Within r2SCAN on r2SCAN+rVV10 geometries, a C atom (in C6H5S; bonded to H and 2 C, and to Co of the surface; C-C 1.43 to 1.44 Å, C-surface Co 2.04 Å; one of 2 alike) of reacted PhSH (split into C6H5S (on Co) and H (on Co)) on clean Co(0001) surface (θ = 1.19 nm⁻²) (remark: other products may be lower) is found to have a Bader charge of C (ground state) of -0.10 e, a Bader charge of C (with the core hole, counting its charge) of -1.26 e and an adsorbate's gain of Bader electrons with the core hole (which overstates the charge transfer) of 0.89.